First-principles data

Compound & Case & Method & Remark & Ga 2p3/2 XPS binding energy referred to the vacuum level of the surface before adsorption and calibrated to a single measured peak [eV] \\
\hline
clean amorphous InGaZnO$_4$ & surface Ga atom (bonded to 3 O, and to Cl of the adsorbate; 1.2 Å below the adsorbate-free surface's top heavy atom) beside intact adsorbed TaCl5, surface concentration Γ = 0.86 nm⁻² & PBEsol ΔSCF on r²SCAN+rVV10 geometries & its lab check passed, but had no case like this; one small patch, and a learned potential made the glass; partly dissociated, with a bond stretched by over 18%; its calibration, in a metal, may not carry over; a bond of the surface opens & 1123.70 \\